Simulation summary

| formula | space group | case | functional | remark | result |
|---|---|---|---|---|---|
| tin-doped AlP (F-43m) with a dopant concentration of 3.8×10²⁰ atoms/cm³ (1.56% of the aluminum replaced) | - | periodic dopants in charge state q = 0, undoped lattice parameters from r2SCAN, w/o SOC | r2SCAN meta-GGA | not checked against measurements | Fermi level above the conduction band edge (undoped host with as many electrons in rigid bands) 0.234 eV; density of states at the Fermi level (undoped host with as many electrons in rigid bands) 2.7e+21 per eV per cm³ |
| monoclinic InGaZnO<sub>4</sub> | P2/m, #10 | (W<sub>In</sub>–O<sub>i</sub>) defect complex, cation-ordered structure, In site coordinated by 6 O, average distance 2.19 Å, total magnetic moment 0 μB for q = +3 and 1 μB for q = +2, metastable configuration for q = +2 | r2SCAN + one-dimensional multiphonon theory with HSE06 coupling | one charge is never the lowest (negative U); other routes probably dominate; the repulsion is overstated; such values missed their lab check badly, and real capture can be far faster | direct multiphonon capture cross-section at 300 K (hole capture at charge +2) 2.3e-23 cm² |